Bi_5 on tetragonal W$_2$N (β-Mo$_2$N type), clean (001) surface, most stable cluster geometry obtained, surface reaction not included; RPBE (remark: the same calculation in r2SCAN+rVV10 missed its lab check; a much lower form may have been missed; the surface is metastable, as it has a lower form); E$_b$ = [n E$_{adatom}$/slab − E$_{cluster}$/slab − (n − 1) E$_{slab}$]/n: -0.49 eV; energy released per atom on forming the adsorbed cluster from free gas-phase atoms (positive if exothermic): 3.28 eV
Ni_2 cluster on 1L-MoS$_2$, most stable cluster geometry obtained, surface reaction not included; rev-vdW-DF2 (remark: the same calculation in r2SCAN+rVV10 missed its lab check); E$_b$ = [n E$_{adatom}$/slab − E$_{cluster}$/slab − (n − 1) E$_{slab}$]/n: 0.03 eV; reaction energy for cluster(N) → cluster(N−1) + isolated adatom, all adsorbed: 0.07 eV; E/atom above the bulk metal: 1.42 eV
a 6-atom W cluster on monolayer MoTe2, lowest form found, unreacted with the surface; r2SCAN+rVV10 (remark: this method missed its lab check; an atom lies within the surface; includes the cost of raising sunken adatoms to the surface; rests on an intact structure that is metastable against reacting with the surface; the program warned about an electronic state); E$_b$ = [n E$_{adatom}$/slab − E$_{cluster}$/slab − (n − 1) E$_{slab}$]/n: -0.04 eV; reaction energy for cluster(N) → cluster(N−1) + isolated adatom, all adsorbed: 1.35 eV
a 2-atom Ti cluster on bare β-Si3N4(0001), lowest form found, including any reaction with the surface; HSE06+D3(BJ)//r2SCAN+rVV10 (remark: the same calculation in r2SCAN+rVV10 missed its lab check; it reacts with the surface, and a lower structure may well be missing; the surface is metastable, as it has a lower form); E$_b$ = [n E$_{adatom}$/slab − E$_{cluster}$/slab − (n − 1) E$_{slab}$]/n: -0.07 eV; energy released per atom on forming the adsorbed cluster from free gas-phase atoms (positive if exothermic): 6.27 eV
Cu6 cluster adsorbed on the bare WC(0001) surface with W termination, most stable cluster geometry obtained, surface reaction not included; r2SCAN+rVV10 (remark: this method missed its lab check; a larger cell may hold a lower, longer shape); E$_b$ = [n E$_{adatom}$/slab − E$_{cluster}$/slab − (n − 1) E$_{slab}$]/n: 0.21 eV; reaction energy for cluster(N) → cluster(N−1) + isolated adatom, all adsorbed: 0.26 eV; E/atom above the bulk metal: 0.10 eV; energy released per atom on forming the adsorbed cluster from free gas-phase atoms (positive if exothermic): 4.04 eV; reaction energy for dissociation into adsorbed fragments of 4 and 2 atoms: 0.60 eV; reaction energy for dissociation into adsorbed fragments of 3 and 3 atoms: 0.51 eV
a 6-atom Cu cluster on Rh(111), lowest form found, unreacted with the surface; r2SCAN+rVV10 (remark: this method missed its lab check; the slab's magnetism may be an artefact); E$_b$ = [n E$_{adatom}$/slab − E$_{cluster}$/slab − (n − 1) E$_{slab}$]/n: 0.43 eV; reaction energy for cluster(N) → cluster(N−1) + isolated adatom, all adsorbed: 0.63 eV; E/atom above the bulk metal: 0.26 eV; energy released per atom on forming the adsorbed cluster from free gas-phase atoms (positive if exothermic): 3.88 eV; reaction energy for dissociation into adsorbed fragments of 4 and 2 atoms: 0.97 eV; reaction energy for dissociation into adsorbed fragments of 3 and 3 atoms: 0.89 eV
supported Pt_4 cluster on Ru(0001) with a quarter-monolayer (2×2) adlayer of hcp-site O, most stable cluster geometry obtained, surface reaction not included; r2SCAN+rVV10 (remark: this method missed its lab check; a larger cell may hold a lower, longer shape; rests on an intact structure that is metastable against reacting with the surface; the slab's magnetism may be an artefact); E$_b$ = [n E$_{adatom}$/slab − E$_{cluster}$/slab − (n − 1) E$_{slab}$]/n: 0.37 eV; E/atom above the bulk metal: 0.85 eV; energy released per atom on forming the adsorbed cluster from free gas-phase atoms (positive if exothermic): 5.26 eV; reaction energy for dissociation into adsorbed fragments of 2 and 2 atoms: 0.97 eV
4-atom Cu cluster on hydroxylated monoclinic HfO2(-111), with 2.3 terminal OH and 2.3 bridging OH per nm², most stable cluster geometry obtained, surface reaction not included; DFT-PBEsol (remark: the same calculation in r2SCAN+rVV10 missed its lab check); E$_b$ = [n E$_{adatom}$/slab − E$_{cluster}$/slab − (n − 1) E$_{slab}$]/n: 1.44 eV; reaction energy for cluster(N) → cluster(N−1) + isolated adatom, all adsorbed: 2.38 eV; E/atom above the bulk metal: 1.42 eV; energy released per atom on forming the adsorbed cluster from free gas-phase atoms (positive if exothermic): 2.65 eV; reaction energy for dissociation into adsorbed fragments of 2 and 2 atoms: 1.07 eV
silver cluster (n = 2) on a bare MgO(100) substrate, most stable cluster geometry obtained, surface reaction not included; rev-vdW-DF2 (remark: the same calculation in r2SCAN+rVV10 missed its lab check); E$_b$ = [n E$_{adatom}$/slab − E$_{cluster}$/slab − (n − 1) E$_{slab}$]/n: 0.77 eV; reaction energy for cluster(N) → cluster(N−1) + isolated adatom, all adsorbed: 1.55 eV; E/atom above the bulk metal: 1.42 eV; energy released per atom on forming the adsorbed cluster from free gas-phase atoms (positive if exothermic): 1.34 eV
a 5-atom Pt cluster on bare TiN(100), lowest form found, unreacted with the surface; DFT-PBEsol (remark: the same calculation in r2SCAN+rVV10 missed its lab check; a larger cell may hold a lower, longer shape); E$_b$ = [n E$_{adatom}$/slab − E$_{cluster}$/slab − (n − 1) E$_{slab}$]/n: 0.92 eV; reaction energy for cluster(N) → cluster(N−1) + isolated adatom, all adsorbed: 0.76 eV; E/atom above the bulk metal: 1.17 eV; reaction energy for dissociation into adsorbed fragments of 3 and 2 atoms: 1.32 eV
2-atom molybdenum cluster on the (111) surface of silicon, each top Si atom capped by one H, most stable structure found, including reactions with the surface; r2SCAN+rVV10 (remark: this method missed its lab check; it reacts with the surface, and a lower structure may well be missing); E$_b$ = [n E$_{adatom}$/slab − E$_{cluster}$/slab − (n − 1) E$_{slab}$]/n: 0.62 eV; E/atom above the bulk metal: 2.95 eV; energy released per atom on forming the adsorbed cluster from free gas-phase atoms (positive if exothermic): 3.03 eV
Sb4 cluster on Ti(0001), most stable cluster geometry obtained, surface reaction not included; DFT-PBEsol (remark: the same calculation in r2SCAN+rVV10 missed its lab check; the program warned about an electronic state; the slab's magnetism may be an artefact); E$_b$ = [n E$_{adatom}$/slab − E$_{cluster}$/slab − (n − 1) E$_{slab}$]/n: -0.04 eV; reaction energy for cluster(N) → cluster(N−1) + isolated adatom, all adsorbed: -0.13 eV; energy released per atom on forming the adsorbed cluster from free gas-phase atoms (positive if exothermic): 4.80 eV; reaction energy for dissociation into adsorbed fragments of 2 and 2 atoms: -0.10 eV
6-atom Cu cluster on bare hexagonal La2O3(0001), most stable cluster geometry obtained, surface reaction not included; r2SCAN+rVV10 (remark: this method missed its lab check); E$_b$ = [n E$_{adatom}$/slab − E$_{cluster}$/slab − (n − 1) E$_{slab}$]/n: 1.42 eV; reaction energy for cluster(N) → cluster(N−1) + isolated adatom, all adsorbed: 2.04 eV; E/atom above the bulk metal: 1.32 eV; energy released per atom on forming the adsorbed cluster from free gas-phase atoms (positive if exothermic): 2.82 eV; reaction energy for dissociation into adsorbed fragments of 4 and 2 atoms: 2.01 eV; reaction energy for dissociation into adsorbed fragments of 3 and 3 atoms: 2.54 eV
a 4-atom Ag cluster on bare GaN(10-10), lowest form found, unreacted with the surface; DFT-PBEsol (remark: the same calculation in r2SCAN+rVV10 missed its lab check); E$_b$ = [n E$_{adatom}$/slab − E$_{cluster}$/slab − (n − 1) E$_{slab}$]/n: 0.72 eV; reaction energy for cluster(N) → cluster(N−1) + isolated adatom, all adsorbed: 0.96 eV; E/atom above the bulk metal: 0.82 eV; energy released per atom on forming the adsorbed cluster from free gas-phase atoms (positive if exothermic): 2.27 eV; reaction energy for dissociation into adsorbed fragments of 2 and 2 atoms: 0.51 eV
Mo_6 cluster on 1L-WSe$_2$, most stable cluster geometry obtained, surface reaction not included; DFT-PBEsol (remark: the same calculation in r2SCAN+rVV10 missed its lab check); E$_b$ = [n E$_{adatom}$/slab − E$_{cluster}$/slab − (n − 1) E$_{slab}$]/n: 3.41 eV; reaction energy for cluster(N) → cluster(N−1) + isolated adatom, all adsorbed: 4.71 eV; E/atom above the bulk metal: 2.76 eV; energy released per atom on forming the adsorbed cluster from free gas-phase atoms (positive if exothermic): 4.36 eV; reaction energy for dissociation into adsorbed fragments of 3 and 3 atoms: 6.17 eV
clean Ta-terminated θ-TaN(0001) surface with an adsorbed Ag_6 cluster, most stable cluster geometry obtained, surface reaction not included; DFT-PBEsol (remark: the same calculation in r2SCAN+rVV10 missed its lab check); E$_b$ = [n E$_{adatom}$/slab − E$_{cluster}$/slab − (n − 1) E$_{slab}$]/n: 0.09 eV; reaction energy for cluster(N) → cluster(N−1) + isolated adatom, all adsorbed: 0.11 eV; E/atom above the bulk metal: -0.40 eV; energy released per atom on forming the adsorbed cluster from free gas-phase atoms (positive if exothermic): 3.49 eV; reaction energy for dissociation into adsorbed fragments of 4 and 2 atoms: 0.21 eV; reaction energy for dissociation into adsorbed fragments of 3 and 3 atoms: 0.20 eV
cluster of 3 Rh atoms on a single layer of 1T-PtSe$_2$, most stable cluster geometry obtained, surface reaction not included; rev-vdW-DF2 (remark: the same calculation in r2SCAN+rVV10 missed its lab check; rests on an intact structure that is metastable against reacting with the surface; the flat form isn't level); E$_b$ = [n E$_{adatom}$/slab − E$_{cluster}$/slab − (n − 1) E$_{slab}$]/n: 0.43 eV; E/atom above the bulk metal: 2.30 eV; energy released per atom on forming the adsorbed cluster from free gas-phase atoms (positive if exothermic): 3.81 eV
adsorbed bismuth cluster of 3 atoms on clean α-Al$_2$O$_3$(0001), most stable cluster geometry obtained, surface reaction not included; r2SCAN+rVV10 (remark: this method missed its lab check; the flat form isn't level); E$_b$ = [n E$_{adatom}$/slab − E$_{cluster}$/slab − (n − 1) E$_{slab}$]/n: 1.22 eV; reaction energy for cluster(N) → cluster(N−1) + isolated adatom, all adsorbed: 1.79 eV; energy released per atom on forming the adsorbed cluster from free gas-phase atoms (positive if exothermic): 2.11 eV
a 2-atom Ru cluster on bare ZrN(100), lowest form found, unreacted with the surface; RPBE (remark: the same calculation in r2SCAN+rVV10 missed its lab check); E$_b$ = [n E$_{adatom}$/slab − E$_{cluster}$/slab − (n − 1) E$_{slab}$]/n: 0.26 eV; reaction energy for cluster(N) → cluster(N−1) + isolated adatom, all adsorbed: 0.53 eV; E/atom above the bulk metal: 1.73 eV; energy released per atom on forming the adsorbed cluster from free gas-phase atoms (positive if exothermic): 4.24 eV
2-atom Cu cluster on bare C54-TiSi2(001), most stable structure found, including reactions with the surface; DFT-PBEsol (remark: the same calculation in r2SCAN+rVV10 missed its lab check; may include a change of the surface itself; it reacts with the surface, and a lower structure may well be missing; the thin slab distorts; the surface is metastable, as it has a lower form); E$_b$ = [n E$_{adatom}$/slab − E$_{cluster}$/slab − (n − 1) E$_{slab}$]/n: -0.14 eV
a 2-atom Ir cluster on Si0.5Ge0.5(100)-(2×1), with one H on each dimer atom, lowest form found, including any reaction with the surface; HSE06+D3(BJ)//r2SCAN+rVV10 (remark: the same calculation in r2SCAN+rVV10 missed its lab check; it reacts with the surface, and a lower structure may well be missing; the program warned about an electronic state); E$_b$ = [n E$_{adatom}$/slab − E$_{cluster}$/slab − (n − 1) E$_{slab}$]/n: 0.83 eV; energy released per atom on forming the adsorbed cluster from free gas-phase atoms (positive if exothermic): 6.07 eV
Nb4 cluster on W(110), most stable cluster geometry obtained, surface reaction not included; DFT-PBEsol (remark: the same calculation in r2SCAN+rVV10 missed its lab check); E$_b$ = [n E$_{adatom}$/slab − E$_{cluster}$/slab − (n − 1) E$_{slab}$]/n: 0.51 eV; reaction energy for cluster(N) → cluster(N−1) + isolated adatom, all adsorbed: 0.85 eV; E/atom above the bulk metal: 0.11 eV; reaction energy for dissociation into adsorbed fragments of 2 and 2 atoms: 1.05 eV
a 4-atom Zn cluster on bare AlN(10-10), lowest form found, unreacted with the surface; r2SCAN+rVV10 (remark: this method missed its lab check); E$_b$ = [n E$_{adatom}$/slab − E$_{cluster}$/slab − (n − 1) E$_{slab}$]/n: 0.09 eV; reaction energy for cluster(N) → cluster(N−1) + isolated adatom, all adsorbed: 0.22 eV; E/atom above the bulk metal: 0.52 eV; energy released per atom on forming the adsorbed cluster from free gas-phase atoms (positive if exothermic): 1.17 eV; reaction energy for dissociation into adsorbed fragments of 2 and 2 atoms: 0.46 eV
Rh6 cluster on Cu(111), most stable cluster geometry obtained, surface reaction not included; RPBE (remark: the same calculation in r2SCAN+rVV10 missed its lab check); E$_b$ = [n E$_{adatom}$/slab − E$_{cluster}$/slab − (n − 1) E$_{slab}$]/n: 0.99 eV; E/atom above the bulk metal: 1.02 eV; energy released per atom on forming the adsorbed cluster from free gas-phase atoms (positive if exothermic): 3.97 eV; reaction energy for dissociation into adsorbed fragments of 4 and 2 atoms: 1.67 eV; reaction energy for dissociation into adsorbed fragments of 3 and 3 atoms: 1.76 eV